- CaPb2SnBr8 in P2/m: r2SCAN+rVV10 shifted to the HSE06 gap direct absorption onset at α = 1 μm⁻¹ 3.47 eV, calculated absorption onset energy minus bandgap 0.36 eV, direct absorption onset at α = 10 μm⁻¹ 3.55 eV, direct optical absorption coefficient α at λ = 589 nm 0.00 per μm, ideal PCE at 0.5 μm absorber thickness (direct transitions only) 1.2 %
- Ba2ZnS2F2 in P-4m2: r2SCAN shifted to the HSE06 gap direct absorption onset at α = 1 μm⁻¹ 3.51 eV, calculated absorption onset energy minus bandgap 0.21 eV, direct absorption onset at α = 10 μm⁻¹ 4.31 eV, direct optical absorption coefficient α at λ = 589 nm 0.00 per μm, ideal PCE at 0.5 μm absorber thickness (direct transitions only) 1.4 %
- BaLaAlO4 in P2_1/m: r2SCAN shifted to the HSE06 gap direct absorption onset at α = 1 μm⁻¹ 5.56 eV, calculated absorption onset energy minus bandgap 0.11 eV, direct absorption onset at α = 10 μm⁻¹ 6.34 eV, direct optical absorption coefficient α at λ = 589 nm 0.00 per μm, ideal PCE at 0.5 μm absorber thickness (direct transitions only) 0.0 %
- LiAt·H2O in Pmma: r2SCAN+rVV10 shifted to the HSE06 gap direct absorption onset at α = 1 μm⁻¹ 3.83 eV, calculated absorption onset energy minus bandgap 0.34 eV, direct absorption onset at α = 10 μm⁻¹ 4.62 eV, direct optical absorption coefficient α at λ = 589 nm 0.00 per μm, ideal PCE at 0.5 μm absorber thickness (direct transitions only) 0.2 %
- La2FeSnO6 in R-3: r2SCAN+U shifted to the HSE06 gap direct absorption onset at α = 1 μm⁻¹ 3.62 eV, calculated absorption onset energy minus bandgap 0.60 eV, direct absorption onset at α = 10 μm⁻¹ 4.86 eV, direct optical absorption coefficient α at λ = 589 nm 0.00 per μm, ideal PCE at 0.5 μm absorber thickness (direct transitions only) 1.3 %
- C10H14O4Pd in P21/c: r2SCAN+rVV10 shifted to the HSE06 gap direct absorption onset at α = 1 μm⁻¹ 4.19 eV, calculated absorption onset energy minus bandgap 0.36 eV, direct absorption onset at α = 10 μm⁻¹ 4.34 eV, direct optical absorption coefficient α at λ = 589 nm 0.00 per μm, ideal PCE at 0.5 μm absorber thickness (direct transitions only) 0.0 %
- Sr(HF2)2 in Fddd: r2SCAN shifted to the HSE06 gap direct absorption onset at α = 1 μm⁻¹ 10.05 eV, calculated absorption onset energy minus bandgap 0.26 eV, direct absorption onset at α = 10 μm⁻¹ 10.62 eV, direct optical absorption coefficient α at λ = 589 nm 0.00 per μm, ideal PCE at 0.5 μm absorber thickness (direct transitions only) 0.0 %
- ZnGe2F6 in C2/c: r2SCAN+rVV10 shifted to the HSE06 gap direct absorption onset at α = 1 μm⁻¹ 5.87 eV, calculated absorption onset energy minus bandgap 0.37 eV, direct absorption onset at α = 10 μm⁻¹ 5.97 eV, direct optical absorption coefficient α at λ = 589 nm 0.00 per μm, ideal PCE at 0.5 μm absorber thickness (direct transitions only) 0.0 %